Calculations on trigonal HfNbPtS6 (space group P3m1) with HSE06+D3(BJ) yield a density of electronic states g(E) within roughly 0.4 eV on either side of the Fermi level of 0.191 states/eV per atom.